Within r²SCAN shifted to the HSE06 gap, scheelite-type SrMoO4 in I41/a is found to have a threshold energy for direct absorption of 1 per micrometer of 5.49 eV, a calculated E_onset − E_g of 0.25 eV, a threshold energy for direct absorption of 10 per micrometer of 5.67 eV, an α at 589 nm (direct transitions only) of 0.00 per μm and a photovoltaic efficiency limit of a 0.5 μm film from direct optical transitions of 0.0 %. Ni₅SbSe₂ in I4/mmm, #139 was studied in r²SCAN+rVV10, where its Im ε_inter at ħω = 3 eV equals 4.9 and its Im ε_inter at ħω = 5 eV equals 8.4.